compound; symmetry; method; result
orthorhombic ZnGeN2; Pna2_1; perturbation theory for the dielectric response (r2SCAN); electronic permittivity behind the polarons 5.49
double perovskite Ca3TeO6; -; perturbation theory for the dielectric response (r2SCAN); electronic permittivity behind the polarons 3.44
SbS2; C2/m; perturbation theory for the dielectric response (r2SCAN); electronic permittivity behind the polarons 10.68
tetragonal CdP2; -; DFT (r2SCAN); "electronic permittivity behind the polarons 8.88; static permittivity behind the polarons 10.7; mean energy of the longitudinal polar phonons 25 meV"
Al2Se3; Cc; DFT (r2SCAN); "electronic permittivity behind the polarons 5.34; static permittivity behind the polarons 8.4; mean energy of the longitudinal polar phonons 34 meV"
Nb36BeSr5O96; Pm; DFT (r2SCAN); "electronic permittivity behind the polarons 5.02; static permittivity behind the polarons 32.7; mean energy of the longitudinal polar phonons 80 meV"
UMgBa2O6; Fm-3m; DFT (r2SCAN); "electronic permittivity behind the polarons 4.07; static permittivity behind the polarons 18.3; mean energy of the longitudinal polar phonons 52 meV"
AlLiGeSe4; I-4; perturbation theory for the dielectric response (r2SCAN); electronic permittivity behind the polarons 5.81
SnZrO4; P2/c; DFT (r2SCAN); "electronic permittivity behind the polarons 4.38; static permittivity behind the polarons 18.2; mean energy of the longitudinal polar phonons 77 meV"
Be2AsN3; Cmc21; DFT (r2SCAN); "electronic permittivity behind the polarons 4.90; static permittivity behind the polarons 9.1; mean energy of the longitudinal polar phonons 112 meV"